crystal  system  theory  remark  result
reaction Ir(acac)2* → Ir(CH3C(O)CHC(CH2)O)(acac)* + H* on Al/Ir-terminated IrAl(110)  acac: acetylacetonate  harmonic transition-state theory on RPBE//rev-vdW-DF2  -  base-10 logarithm of the forward reaction rate constant in s⁻¹ at 200 °C 8.7; base-10 logarithm of the forward reaction rate constant in s⁻¹ at 300 °C 9.4; base-10 logarithm of the forward reaction rate constant in s⁻¹ at 400 °C 9.8; log10 of the reverse rate constant in s⁻¹ at 300 °C, per site at unit coverages -1.7
CH3C(O)O* → CH3CO* + O* on Rh(111)  -  harmonic transition-state theory on optB88-vdW//rev-vdW-DF2  the same calculation in rev-vdW-DF2 missed its lab check on barriers  base-10 logarithm of the forward reaction rate constant in s⁻¹ at 200 °C 0.4; base-10 logarithm of the forward reaction rate constant in s⁻¹ at 300 °C 2.4; base-10 logarithm of the forward reaction rate constant in s⁻¹ at 400 °C 3.8; log10 of the reverse rate constant in s⁻¹ at 300 °C, per site at unit coverages 4.4
CH3N(ads) → CH3(ads) + N(ads) on Al-terminated Al3Ta(110)  -  harmonic transition-state theory on RPBE//rev-vdW-DF2  -  base-10 logarithm of the forward reaction rate constant in s⁻¹ at 200 °C -6.9; base-10 logarithm of the forward reaction rate constant in s⁻¹ at 300 °C -3.2; base-10 logarithm of the forward reaction rate constant in s⁻¹ at 400 °C -0.7; log10 of the reverse rate constant in s⁻¹ at 300 °C, per site at unit coverages -3.6
reaction Mo(C6H6)(CO)3* → Mo(cyclo[CCHCHCHCHCH])(CO)3* + H* on Mo(110) precovered with 11.4 O per nm²  supercell area of 1.75 nm²  harmonic transition-state theory on rev-vdW-DF2  this method missed its lab check on clean surfaces' barriers; the layer rearranges into a higher form than its reference, and a lower one may exist; the layer has a lower arrangement that the search missed  base-10 logarithm of the forward reaction rate constant in s⁻¹ at 200 °C -4.9; base-10 logarithm of the forward reaction rate constant in s⁻¹ at 300 °C -1.7; base-10 logarithm of the forward reaction rate constant in s⁻¹ at 400 °C 0.6
CH2C(O)CHCHC(CC)CC* → CH2C(O)CHCC(CC)CC* + H* on Ru(10-11)  -  harmonic transition-state theory on rev-vdW-DF2  this method missed its lab check on barriers  base-10 logarithm of the forward reaction rate constant in s⁻¹ at 200 °C 5.0; base-10 logarithm of the forward reaction rate constant in s⁻¹ at 300 °C 6.5; base-10 logarithm of the forward reaction rate constant in s⁻¹ at 400 °C 7.6; log10 of the reverse rate constant in s⁻¹ at 300 °C, per site at unit coverages 5.7
CH3CH(CH3)NC(CH3)NC(CH2)CH2* + O* → CH3CH(CH2)NC(CH3)NC(CH2)CH2* + OH* step on the (111) surface of Cu  -  harmonic transition-state theory on optB88-vdW//rev-vdW-DF2  the same calculation in rev-vdW-DF2 missed its lab check on barriers  log10 of the site-normalized forward rate constant in s⁻¹ at unit coverages, 200 °C 0.9; log10 of the site-normalized forward rate constant in s⁻¹ at unit coverages, 300 °C 3.0; log10 of the site-normalized forward rate constant in s⁻¹ at unit coverages, 400 °C 4.4; log10 of the reverse rate constant in s⁻¹ at 300 °C, per site at unit coverages 4.4
decomposition of adsorbed SiH3OC(CF3)(CHC(CF3)(O)) to adsorbed hfac and SiH3 on Ir(211)  hfac: hexafluoroacetylacetonate  harmonic transition-state theory on rev-vdW-DF2  this method missed its lab check on barriers; it probably has a faster way to split; only an estimate, as no saddle converged; a reactant or product has no intact minimum; further bonds break past the saddle  base-10 logarithm of the forward reaction rate constant in s⁻¹ at 200 °C 10.5; base-10 logarithm of the forward reaction rate constant in s⁻¹ at 300 °C 10.9; base-10 logarithm of the forward reaction rate constant in s⁻¹ at 400 °C 11.2; log10 of the reactive uptake coefficient per gas-surface collision at T = 300 °C 0.0
elementary step CNH2* → NH2* + C* on RuAl(100) with Al termination  -  harmonic transition-state theory on optB88-vdW//rev-vdW-DF2  the same calculation in rev-vdW-DF2 missed its lab check on barriers  base-10 logarithm of the forward reaction rate constant in s⁻¹ at 200 °C 7.8; base-10 logarithm of the forward reaction rate constant in s⁻¹ at 300 °C 8.8; base-10 logarithm of the forward reaction rate constant in s⁻¹ at 400 °C 9.6; log10 of the reverse rate constant in s⁻¹ at 300 °C, per site at unit coverages 0.5
the reaction NH2* → NH* + H* on Hf/N-terminated HfN(100)  -  harmonic transition-state theory on RPBE//rev-vdW-DF2  the program warned about an electronic state  base-10 logarithm of the forward reaction rate constant in s⁻¹ at 200 °C -2.9; base-10 logarithm of the forward reaction rate constant in s⁻¹ at 300 °C 0.0; base-10 logarithm of the forward reaction rate constant in s⁻¹ at 400 °C 2.0; log10 of the reverse rate constant in s⁻¹ at 300 °C, per site at unit coverages 0.7
elementary step CNH(ads) → NH(ads) + C(ads) on tetragonal WSi2(112) with Si termination  -  harmonic transition-state theory on RPBE//rev-vdW-DF2  the surface itself rearranges; the barrier may be too low, as DFT didn't follow the whole path  base-10 logarithm of the forward reaction rate constant in s⁻¹ at 200 °C 4.0; base-10 logarithm of the forward reaction rate constant in s⁻¹ at 300 °C 5.7; base-10 logarithm of the forward reaction rate constant in s⁻¹ at 400 °C 6.9; log10 of the reverse rate constant in s⁻¹ at 300 °C, per site at unit coverages 2.9
SiF3(ads) → SiF2(ads) + F(ads) on Si-terminated NiSi2(111)  -  harmonic transition-state theory on r²SCAN+rVV10//rev-vdW-DF2  the same calculation in rev-vdW-DF2 missed its lab check on barriers  base-10 logarithm of the forward reaction rate constant in s⁻¹ at 200 °C 1.0; base-10 logarithm of the forward reaction rate constant in s⁻¹ at 300 °C 2.9; base-10 logarithm of the forward reaction rate constant in s⁻¹ at 400 °C 4.3; log10 of the reverse rate constant in s⁻¹ at 300 °C, per site at unit coverages 6.7
the reaction SiCl2CH3* → SiClCH3* + Cl* on Si-terminated tetragonal MoSi2(112)  -  harmonic transition-state theory on RPBE//rev-vdW-DF2  no saddle, as the path falls straight to the products  base-10 logarithm of the forward reaction rate constant in s⁻¹ at 200 °C 4.2; base-10 logarithm of the forward reaction rate constant in s⁻¹ at 300 °C 5.6; base-10 logarithm of the forward reaction rate constant in s⁻¹ at 400 °C 6.5; log10 of the reverse rate constant in s⁻¹ at 300 °C, per site at unit coverages 4.7
*C2H2 → *CHC + *H on the N/Ti-terminated TiN(100) facet  -  harmonic transition-state theory on r²SCAN+rVV10//rev-vdW-DF2  the same calculation in rev-vdW-DF2 missed its lab check on barriers  base-10 logarithm of the forward reaction rate constant in s⁻¹ at 200 °C 3.7; base-10 logarithm of the forward reaction rate constant in s⁻¹ at 300 °C 5.6; base-10 logarithm of the forward reaction rate constant in s⁻¹ at 400 °C 7.0; log10 of the reverse rate constant in s⁻¹ at 300 °C, per site at unit coverages 5.5; log10 of the reactive uptake coefficient per gas-surface collision at T = 300 °C -4.0
OSiO(ads) → SiO(ads) + O(ads) on Si-terminated CoSi2(111)  -  harmonic transition-state theory on optB88-vdW//rev-vdW-DF2  the same calculation in rev-vdW-DF2 missed its lab check on barriers  base-10 logarithm of the forward reaction rate constant in s⁻¹ at 200 °C -0.7; base-10 logarithm of the forward reaction rate constant in s⁻¹ at 300 °C 1.8; base-10 logarithm of the forward reaction rate constant in s⁻¹ at 400 °C 3.6; log10 of the reverse rate constant in s⁻¹ at 300 °C, per site at unit coverages 11.3
reaction Al(CH3CH(CH2)CH3)2(dmap)* → Al(CH3CH(CH2)CH3)2* + dmap* on Al-terminated θ-CuAl2(001)  dmap: 1-dimethylamino-2-propoxide  harmonic transition-state theory on RPBE//rev-vdW-DF2  the barrier may be too low, as DFT didn't follow the whole path; DFT didn't follow the whole path; the reactant is unbound in this method, so this means little  base-10 logarithm of the forward reaction rate constant in s⁻¹ at 200 °C 7.3; base-10 logarithm of the forward reaction rate constant in s⁻¹ at 300 °C 8.4; base-10 logarithm of the forward reaction rate constant in s⁻¹ at 400 °C 9.1
CH3CHCH3(ads) → CH3CHCH2(ads) + H(ads) on Al-terminated Al3Ti(110)  -  harmonic transition-state theory on rev-vdW-DF2  this method missed its lab check on barriers  base-10 logarithm of the forward reaction rate constant in s⁻¹ at 200 °C 1.1; base-10 logarithm of the forward reaction rate constant in s⁻¹ at 300 °C 3.2; base-10 logarithm of the forward reaction rate constant in s⁻¹ at 400 °C 4.7; log10 of the reverse rate constant in s⁻¹ at 300 °C, per site at unit coverages 7.4